According to rev-vdW-DF2, Mo(acac)3 on the Al-covered Mo(110) surface (Al coverage 14.3 nm⁻²) (1.75 nm² cell, acac: acetylacetonate) has a maximum C-C bond length within the adsorbate of 1.50 Å, a longest molybdenum-oxygen bond length in the adsorbate of 2.05 Å and a longest carbon-oxygen bond length in the adsorbate of 1.30 Å.